{"compound": "Rh6InAl4Sn", "space_group": "P4/mmm", "method": "DFT (r2SCAN)", "E_form [eV/atom]": -0.90}
{"compound": "Rb2Ir2PtGe3", "space_group": "Pmmn", "method": "DFT (r2SCAN)", "E_form [eV/atom]": -0.35}